First-principles data

compound; theory; remark; work of separation [J/m²]
I4/mcm Ta5Si3(110) on Cmc21 Cs2S3(110); r2SCAN+rVV10; this method failed a lab check: work of separation; 1.44